DFT results

- K2NaIrBr6 (No. 148): r2SCAN+rVV10 in-plane electron effective mass m*ab 1.2 m0, effective electron mass in the c direction 0.86 m0
- C15H19NO4 (No. 2): r2SCAN+rVV10 electron effective mass at 14° from [011] 8.3 m0, electron effective mass at 3° from [1−11] 18 m0, electron effective mass at 22° from the normal to the bc plane 36 m0
- K3LiPu2O6 (C2/m): r2SCAN a-axis electron effective mass 4.3 m0
- Ge2VF8 (No. 2): r2SCAN+U+rVV10 effective mass of electrons at an angle of 4° to the crystallographic a axis 37 m0
- NaOs(PO4)2 (C2/m): r2SCAN a-axis electron effective mass 5.6 m0, conduction-band effective mass along b 12 m0
- CsSm2CuSe4 (No. 63): r2SCAN+rVV10 a-axis electron effective mass 0.28 m0, conduction-band effective mass along b 0.99 m0, effective electron mass in the c direction 1.7 m0
- K3MoO3(PO4) (No. 12): r2SCAN conduction-band effective mass along b 4.3 m0, electron effective mass in a direction tilted 21 degrees from the perpendicular to the ab plane 4.9 m0
- Ag5Cr2F12 (C2/m): r2SCAN+U a-axis electron effective mass 3.7 m0, conduction-band effective mass along b 7.0 m0
- CaLaGa3S7 (No. 4): r2SCAN effective mass of electrons at an angle of 10° to the crystallographic a axis 0.68 m0, conduction-band effective mass along b 0.81 m0, electron effective mass in a direction tilted 10 degrees from the perpendicular to the ab plane 1.0 m0
- AgCuGa2Te2Se2 (No. 5): r2SCAN+rVV10 electron effective mass at 5° from the c axis 0.086 m0, conduction-band effective mass along b 0.089 m0, electron effective mass at 5° from the normal to the bc plane 0.10 m0
- BaRuSbO6 (No. 149): r2SCAN in-plane electron effective mass m*ab 2.2 m0, effective electron mass in the c direction 6.0 m0
- PbSnS3 (Pnma): r2SCAN+rVV10 conduction-band effective mass along b 0.35 m0, effective electron mass in the c direction 0.46 m0, a-axis electron effective mass 5.4 m0
- LiMoBr6 (No. 12): r2SCAN+U+rVV10 electron effective mass at 6° from [10−1] 0.46 m0, electron effective mass at 5° from [101] 2.1 m0, conduction-band effective mass along b 11 m0
- Ag2Ni2TeO6 (No. 12): r2SCAN+U electron effective mass in a direction tilted 8 degrees from the perpendicular to the ab plane 0.29 m0, conduction-band effective mass along b 0.31 m0, effective mass of electrons at an angle of 8° to the crystallographic a axis 0.38 m0
- vesignieite BaCu3V2O8(OH)2 (No. 12): r2SCAN conduction-band effective mass along b 6.5 m0
- CuMg14NiO16 (No. 47): r2SCAN+U a-axis electron effective mass 1.0 m0, conduction-band effective mass along b 17 m0
- Ca3La2UP6 (C2/m): r2SCAN+rVV10 conduction-band effective mass along b 7.2 m0, effective electron mass in the c direction 7.5 m0, effective mass of electrons normal to the (100) plane 9.2 m0
- RbSmCdSe3 (No. 63): r2SCAN+rVV10 a-axis electron effective mass 0.28 m0, effective electron mass in the c direction 0.34 m0, conduction-band effective mass along b 0.40 m0
- C22H26O4 (No. 2): r2SCAN+rVV10 effective mass of electrons at an angle of 9° to the crystallographic a axis 1.2 m0, electron effective mass at 12° from [1−10] 7.5 m0
- BeCdGe2P4 (No. 82): r2SCAN in-plane electron effective mass m*ab 0.28 m0, effective electron mass in the c direction 0.39 m0
- CoInO3 (No. 62): r2SCAN+U conduction-band effective mass along b 1.1 m0, effective electron mass in the c direction 1.6 m0, a-axis electron effective mass 1.8 m0
- BiAsO3 (No. 14): r2SCAN effective mass of electrons at an angle of 17° to the crystallographic a axis 0.44 m0, electron effective mass in a direction tilted 17 degrees from the perpendicular to the ab plane 1.1 m0, conduction-band effective mass along b 4.4 m0
- La8Cu3O16 (No. 1): r2SCAN electron effective mass at 3° from the c axis 1.6 m0, me* at 28° from b 2.2 m0, electron effective mass at 10° from the normal to the bc plane 13 m0
- Pb2YUS6 (No. 146): r2SCAN+rVV10 in-plane electron effective mass m*ab 4.9 m0, effective electron mass in the c direction 18 m0